[transition-state theory on r2SCAN+rVV10 (no better than guessing on published processes)] clean C54 TiSi2(001) versus amorphous SiO2 with 4.1 OH groups per nm², initial uptake of tricarbonyl(trimethylenemethane)ruthenium after the inhibitor butanal (100 Pa; a layer with a one-molecule gap in each cell wherever it stays), precursor gas at 10 Pa (remark: this method missed its lab check on sticking probabilities; first steps on ideal surfaces, not a film's selectivity; one patch of a glass that a learned potential made; the limits are for a further step that takes 1 s or no time; the reference surface relaxed to a lower form; the slab has a lower form; this approach missed its lab check on selectivity; uptake on TiSi2(001) may be too low): lower end of the estimated range of log10 of the TiSi2(001) versus SiO2 uptake-rate ratio at 250 °C = -9.1, log10 of the TiSi2(001)/SiO2 uptake rate ratio, upper limit, at 250 °C = -7.6